First-principles data

Compound, Symmetry, Case, Functional, Remark, Valence band maximum below the vacuum level [eV]
(100) InAl₅As₆ surface, C2, 12.2 Å thin film, r2SCAN+D4, -, 5.56
Bi5SbS3Te6, -, sheet, DFT (r2SCAN), doubtful, 5.42
(100) Cd₂ZnSeTe₂ surface, I4̄m2, 8.8 Å thin film, HSEsol, -, 5.84
TeSe₂, C2, "nanosheet, number of layers: 3", HSE06+D3, -, 5.61
NiCl₂, P6₃mc, "nanosheet, number of layers: 3", MS2, -, 7.09
(112̄0) AlB₃As₄ surface, R3m, 8.7 Å thin film, DFT (r2SCAN), -, 5.17
Ca2FeN2, C2/m, "(001) surface, 22.5 Å film", DFT (PBEsol), not the ground state, 1.71
(001) KNaZnSe₂ surface, C2/c, 8.1 Å thin film, HSE12s, -, 5.23